Computed values

Compound, Space group, Case, Theory, Remark, Result
Sc2Pt3Ge2, Pbam, -, r²SCAN, -, plasma frequency ω_p 2.24 eV; RMS Fermi velocity 3.82 ×10⁵ m/s; ρλ 39.1 ×10⁻¹⁶ Ω m²; smallest intraband plasma frequency 1.55 eV; ħω_p (max) 2.73 eV; electrical resistivity times electron mean free path (ρ·λ) for transport along the best axis 26.2 ×10⁻¹⁶ Ω m²
LaAgBiO, P4/nmm, -, r²SCAN, -, mean La Bader volume 21.2 Å^3; mean Ag Bader volume 20.9 Å^3; mean Bi Bader volume 37.9 Å^3; mean O Bader volume 14.0 Å^3
TiPt4, P4/mmm, -, r²SCAN, -, modulus of rigidity 103 GPa; Young modulus 273 GPa; Poisson's coefficient ν 0.32; mass per unit volume 18.2 g/cc; K 256 GPa; universal anisotropy index (5G_V/G_R + K_V/K_R − 6) 0.33
C2H4F2O6Pb2S2, C2/c, -, r2SCAN+rVV10, -, principal component of the electric field gradient at the lead site 8.90 ×10²¹ V/m²; electric field gradient asymmetry η at the lead nucleus 0.55; principal component of the electric field gradient at the carbon site 1.84 ×10²¹ V/m²; electric field gradient asymmetry η at the carbon nucleus 0.78; principal component of the electric field gradient at the sulfur site -2.61 ×10²¹ V/m²; electric field gradient asymmetry η at the sulfur nucleus 0.16
C12H8BrF3N2O3, P-1, -, r2SCAN+rVV10, -, m_h* at 24° from [10−1] 7.8 m_e; m_h* at 13° from [1−11] 20 m_e; hole effective mass m_h* at 17° from the b* axis 30 m_e
PbZnCl4, I41/amd, -, r2SCAN+rVV10, -, m_e* 1.20 m_e
K4U3Si4O17, C2/m, -, HSE06, -, calculated band gap 2.60 eV
C10H10N2O7S2Zn2, C2/c, -, r2SCAN+rVV10, -, N 2p orbital occupancy per atom 3.7; occupied N 2p band center relative to the valence band maximum -5.01 eV; H 1s orbital occupancy per atom 0.6; occupied H 1s band center relative to the valence band maximum -6.17 eV; Zn 3d orbital occupancy per atom 9.9; occupied Zn 3d band center relative to the valence band maximum -4.78 eV
Ag3CuPd3O8, C2/m, -, r2SCAN+U, -, average Bader charge of Ag 0.58 e; average Bader charge of Cu 1.24 e; average Bader charge of Pd 1.42 e; average Bader charge of O -0.90 e
Cr2RhN, P-6m2, -, r²SCAN, "metallic, and in good metals electrons carry most of the heat", B/G 1.65; longitudinal acoustic velocity 6.77 km s⁻¹; shear-wave speed c_s 3.92 km s⁻¹; average elastic wave velocity v_m 4.35 km s⁻¹; characteristic Debye temperature Θ 579 K; minimum lattice thermal conductivity 1.6 W/(m·K)
Cs2LiGdCl6, Fm-3m, -, r2SCAN+rVV10 shifted to the HSE06 gap, -, static refractive index n(0) 1.68; clamped-ion dielectric permittivity ε(∞) 2.83; index of refraction n for 589 nm light 1.70; Abbe number 54; photon energy hν at the 1 per micron onset of direct absorption 6.20 eV; calculated absorption onset energy minus bandgap 0.07 eV
AgAu14Bi, P4/mmm, -, r²SCAN, -, real part of the dielectric constant at a wavelength of 633 nm -14; ε″(633 nm) 9.2
Ti5GeSb2, I4/mcm, -, r²SCAN, -, D(E_F) with spin-orbit interaction 0.80 per eV per atom
La3MgAlS7, P63, -, r²SCAN, -, principal component of the electric field gradient at the lanthanum site 10.3 ×10²¹ V/m²; electric field gradient asymmetry η at the lanthanum nucleus 0.87; La quadrupolar coupling magnitude 51.3 MHz; highest ν_NQR(La) 10.1 MHz; principal component of the electric field gradient at the magnesium site -0.089 ×10²¹ V/m²; electric field gradient asymmetry η at the magnesium nucleus 0.00
C8H7BaNO5, P-1, -, r2SCAN+rVV10, -, energy above the convex hull 126 meV atom⁻¹; cohesive energy E_c 5.31 eV per atom; mass per unit volume 2.52 g/cc
LiPbUCl6, P-31c, -, r2SCAN+U, -, principal component of the electric field gradient at the chlorine site 5.81 ×10²¹ V/m²; electric field gradient asymmetry η at the chlorine nucleus 0.81; Cl quadrupolar coupling magnitude 11.5 MHz; highest ν_NQR(Cl) 6.33 MHz
Cs2NaPuF6, Fm-3m, -, r2SCAN shifted to the HSE06 gap, -, photon energy hν at the 10 per micron onset of direct absorption 6.57 eV; coefficient of direct absorption for 589 nm light 0.00 per μm; ideal solar cell efficiency for a 0.5 μm thick absorber with direct absorption only 0.0 %
Cs2Zn3S4, Ibam, -, r2SCAN+rVV10 shifted to the HSE06 gap, -, photon energy hν at the 1 per micron onset of direct absorption 4.13 eV; calculated absorption onset energy minus bandgap 0.04 eV; photon energy hν at the 10 per micron onset of direct absorption 4.96 eV; coefficient of direct absorption for 589 nm light 0.00 per μm; ideal solar cell efficiency for a 0.5 μm thick absorber with direct absorption only 0.0 %
SrRuB, P4/nmm, 99Ru Mössbauer resonance, r2SCAN+rVV10, -, chemical isomer shift of Ru relative to ruthenium metal -0.11 mm/s; Ru Mössbauer quadrupole coupling constant e²qQ 1.30 mm/s; principal component of the electric field gradient at the ruthenium site 16.8 ×10²¹ V/m²; electric field gradient asymmetry η at the ruthenium nucleus 0.00
LaSc2Mg9, R-3m, -, r²SCAN, -, DOS at E_F 0.81 per eV per atom
Ti3NiZn2, P4/mmm, -, r²SCAN, -, nearest-neighbour bond length d(Ti–Ni) 2.60 Å; nearest-neighbour bond length d(Ti–Zn) 2.72 Å
V3Rh5Pd, P63/mcm, -, r²SCAN, -, V magnetic moment 0.67 Bohr magnetons; Pd magnetic moment 0.06 Bohr magnetons
BaNiReO6, C2, -, r2SCAN+U, -, V/N 14.5 Å3/atom
K2NaIn3Cl6, C2/m, -, r2SCAN+rVV10, -, energy above the convex hull 79 meV atom⁻¹; cohesive energy E_c 3.14 eV per atom; mass per unit volume 3.16 g/cc